Computed values

According to PBEsol, a single W adatom on Ta(110) with Ti in a quarter of its top layer (remark: not checked against measurements; the added element's arrangement is assumed) has a lowest hopping diffusion barrier of 0.851 eV.
At the r2SCAN+rVV10 level, one Cr atom adsorbed on bare β-Mo2N-type tetragonal W2N(001) (remark: this method missed its lab check on barriers; the adatom is metastable, as it's lower once it enters or rearranges the surface; it may sink or react before it hops; the slab's magnetism may be an artefact; the surface is metastable, as it has a lower form) shows a lowest hopping diffusion barrier of 0.582 eV.
According to RPBE, a single Mg adatom on clean TiC(100) (remark: the same calculation in r2SCAN+rVV10 missed its lab check on barriers) has a lowest hopping diffusion barrier of 0.204 eV.
According to RPBE, a lone Al atom adsorbed on Ag(111) with both in-plane lattice constants expanded by 3% (remark: not checked against measurements) has a lowest hopping diffusion barrier of 0.006 eV and an energy barrier for the exchange mechanism with a surface atom of 0.223 eV.
At the RPBE level, a single Au adatom on Pt(111) under 1.5% of biaxial compression (remark: not checked against measurements) shows a lowest hopping diffusion barrier of 0.147 eV.
At the PBEsol level, an Ag monomer on Mo(100) (remark: the same calculation in r2SCAN+rVV10 missed its lab check on barriers) shows a lowest hopping diffusion barrier of 0.469 eV.
At the r2SCAN+rVV10 level, a S monomer on Al(111) (remark: this method missed its lab check on barriers) shows a lowest hopping diffusion barrier of 0.520 eV.
According to PBEsol, an isolated Co adatom on 2 ML of pseudomorphic Ni on Cu(111) (remark: not checked against measurements; the added element's arrangement is assumed) has a lowest hopping diffusion barrier of 0.134 eV.